{"formula": "AuMgPdY", "case": "slab cut parallel to the (110) plane, thickness ≈ 12 Å, Zn substituted for the outermost Au", "xc": "DFT-PBEsol", "avg. NN distance rNN [angstrom]": 2.806, "thickness excluding van der Waals radii [angstrom]": 9.789, "nearest-neighbour distance from a substitution site to the rest of the slab [angstrom]": 2.851}